{"formula": "C36H26S4", "sg": "P-1, #2", "xc": "r2SCAN+rVV10", "electron density of states mass [m_e]": 3.0, "effective density of conduction states at 300 K [per cm³]": 1.3e+20, "distance to the next conduction band [eV]": 0.60, "hole mass [m_e]": 4.0, "hole density of states mass [m_e]": 4.4, "effective density of valence states at 300 K [per cm³]": 2.3e+20}
{"formula": "RaAl2Sb2O7", "sg": "R32, #155", "xc": "r2SCAN meta-GGA", "electron density of states mass [m_e]": 3.5, "effective density of conduction states at 300 K [per cm³]": 1.6e+20, "distance to the next conduction band [eV]": 1.11, "hole mass [m_e]": 2.4, "hole density of states mass [m_e]": 2.6, "effective density of valence states at 300 K [per cm³]": 1e+20}
{"formula": "CsLiYBr5", "sg": "C2/c, #15", "xc": "r2SCAN+rVV10", "electron density of states mass [m_e]": 2.8, "effective density of conduction states at 300 K [per cm³]": 1.2e+20, "distance to the next conduction band [eV]": 0.10, "hole mass [m_e]": 7.6, "hole density of states mass [m_e]": 11, "effective density of valence states at 300 K [per cm³]": 9.4e+20}
{"formula": "CuFeI4", "sg": "I-4", "xc": "r2SCAN+U+rVV10", "electron density of states mass [m_e]": 3.2, "effective density of conduction states at 300 K [per cm³]": 1.5e+20, "distance to the next conduction band of its spin [eV]": 0.11, "hole mass [m_e]": 2.5, "hole density of states mass [m_e]": 4.8, "effective density of valence states at 300 K [per cm³]": 2.7e+20}
{"formula": "Cs3NaU3Se8", "sg": "R-3m, #166", "xc": "r2SCAN+rVV10", "electron density of states mass [m_e]": 6.3, "effective density of conduction states at 300 K [per cm³]": 4e+20, "distance to the next conduction band of its spin [eV]": 0.02, "distance to the conduction bottom of the other spin [eV]": 0.99, "hole mass [m_e]": 6.6, "hole density of states mass [m_e]": 6.1}
{"formula": "Na3(H2SO4)(HSO4)3", "sg": "P1, #1", "xc": "r2SCAN meta-GGA", "electron density of states mass [m_e]": 0.55, "effective density of conduction states at 300 K [per cm³]": 1e+19, "distance to the next conduction band [eV]": 1.83, "hole density of states mass [m_e]": 25, "effective density of valence states at 300 K [per cm³]": 3.2e+21, "distance to the next valence band [eV]": 0.03}
{"formula": "NaNp2F7", "sg": "C2/m, #12", "xc": "r2SCAN meta-GGA", "electron density of states mass [m_e]": 17, "effective density of conduction states at 300 K [per cm³]": 1.8e+21, "distance to the next conduction band of its spin [eV]": 0.13, "hole density of states mass [m_e]": 22, "effective density of valence states at 300 K [per cm³]": 2.6e+21, "distance to the next valence band of its spin [eV]": 0.10}
{"formula": "C25H34O3", "sg": "P1", "xc": "r2SCAN+rVV10", "electron density of states mass [m_e]": 13, "effective density of conduction states at 300 K [per cm³]": 1.1e+21, "distance to the next conduction band [eV]": 1.28, "hole mass [m_e]": 5.1, "hole density of states mass [m_e]": 5.7, "effective density of valence states at 300 K [per cm³]": 3.4e+20}
{"formula": "Li7Fe5O12", "sg": "C2, #5", "xc": "r2SCAN+U", "electron density of states mass [m_e]": 7.3, "effective density of conduction states at 300 K [per cm³]": 4.9e+20, "distance to the next conduction band of its spin [eV]": 0.16, "hole mass [m_e]": 6.8, "hole density of states mass [m_e]": 8.2, "effective density of valence states at 300 K [per cm³]": 5.9e+20}
{"formula": "CuMg2IrO6", "sg": "P1, #1", "xc": "r2SCAN meta-GGA", "electron density of states mass [m_e]": 6.2, "effective density of conduction states at 300 K [per cm³]": 3.9e+20, "distance to the next conduction band of its spin [eV]": 0.10, "hole mass [m_e]": 3.9, "hole density of states mass [m_e]": 5.1, "effective density of valence states at 300 K [per cm³]": 2.9e+20}
{"formula": "C13H16N2O2", "sg": "Cc, #9", "xc": "r2SCAN+rVV10", "electron density of states mass [m_e]": 5.1, "effective density of conduction states at 300 K [per cm³]": 2.9e+20, "distance to the next conduction band [eV]": 0.00, "hole mass [m_e]": 30, "hole density of states mass [m_e]": 16, "effective density of valence states at 300 K [per cm³]": 1.5e+21}
{"formula": "K2Sc2PuS6", "sg": "C2/m, #12", "xc": "r2SCAN+rVV10", "electron density of states mass [m_e]": 8.8, "effective density of conduction states at 300 K [per cm³]": 6.5e+20, "distance to the next conduction band of its spin [eV]": 0.14, "distance to the conduction bottom of the other spin [eV]": 1.02, "hole mass [m_e]": 1.3, "hole density of states mass [m_e]": 1.2}
{"formula": "Tl3CoCl5", "sg": "I4/mcm, #140", "xc": "r2SCAN+U+rVV10", "electron density of states mass [m_e]": 3.3, "effective density of conduction states at 300 K [per cm³]": 1.5e+20, "distance to the next conduction band of its spin [eV]": 0.07, "hole mass [m_e]": 1.6, "hole density of states mass [m_e]": 5.0, "effective density of valence states at 300 K [per cm³]": 2.8e+20}
{"formula": "Sr3P14", "sg": "P21/c", "xc": "r2SCAN meta-GGA", "electron density of states mass [m_e]": 3.9, "effective density of conduction states at 300 K [per cm³]": 2e+20, "distance to the next conduction band [eV]": 0.00, "hole mass [m_e]": 2.4, "hole density of states mass [m_e]": 4.8, "effective density of valence states at 300 K [per cm³]": 2.6e+20}
{"formula": "C10H12N4O5S2Zn", "sg": "C2/c, #15", "xc": "r2SCAN+rVV10", "electron density of states mass [m_e]": 7.3, "effective density of conduction states at 300 K [per cm³]": 5e+20, "distance to the next conduction band [eV]": 0.00, "hole mass [m_e]": 12, "hole density of states mass [m_e]": 13, "effective density of valence states at 300 K [per cm³]": 1.2e+21}
{"formula": "Rb2La2CeO6", "sg": "C2/m, #12", "xc": "r2SCAN meta-GGA", "electron density of states mass [m_e]": 42, "effective density of conduction states at 300 K [per cm³]": 6.8e+21, "distance to the next conduction band [eV]": 0.20, "hole mass [m_e]": 4.0, "hole density of states mass [m_e]": 7.2, "effective density of valence states at 300 K [per cm³]": 4.8e+20}
{"formula": "RbHS2O7", "sg": "P21/c, #14", "xc": "r2SCAN meta-GGA", "electron density of states mass [m_e]": 0.64, "effective density of conduction states at 300 K [per cm³]": 1.3e+19, "distance to the next conduction band [eV]": 0.57, "hole density of states mass [m_e]": 21, "effective density of valence states at 300 K [per cm³]": 2.4e+21, "distance to the next valence band [eV]": 0.00}
{"formula": "CsPbMoF6", "sg": "Imma, #74", "xc": "r2SCAN+U", "electron density of states mass [m_e]": 0.61, "effective density of conduction states at 300 K [per cm³]": 1.2e+19, "distance to the next conduction band of its spin [eV]": 0.80, "distance to the conduction bottom of the other spin [eV]": 0.09, "hole mass [m_e]": 5.8, "hole density of states mass [m_e]": 2.4}
{"formula": "C14H16CuF6N8O6S2", "sg": "P-1, #2", "xc": "r2SCAN+rVV10", "electron density of states mass [m_e]": 15, "effective density of conduction states at 300 K [per cm³]": 1.5e+21, "distance to the next conduction band of its spin [eV]": 2.55, "distance to the conduction bottom of the other spin [eV]": 2.51, "hole density of states mass [m_e]": 9.6, "effective density of valence states at 300 K [per cm³]": 7.5e+20}
{"formula": "C16H24Br2N4O2S2", "sg": "P-1, #2", "xc": "r2SCAN+rVV10", "electron density of states mass [m_e]": 4.6, "effective density of conduction states at 300 K [per cm³]": 2.5e+20, "distance to the next conduction band [eV]": 0.09, "hole mass [m_e]": 3.7, "hole density of states mass [m_e]": 5.1, "effective density of valence states at 300 K [per cm³]": 2.9e+20}
{"formula": "TlPrMo2O8", "sg": "Pbcn, #60", "xc": "r2SCAN meta-GGA", "electron density of states mass [m_e]": 1.8, "effective density of conduction states at 300 K [per cm³]": 6.2e+19, "distance to the next conduction band [eV]": 0.00, "hole mass [m_e]": 4.2, "hole density of states mass [m_e]": 7.0, "effective density of valence states at 300 K [per cm³]": 4.6e+20}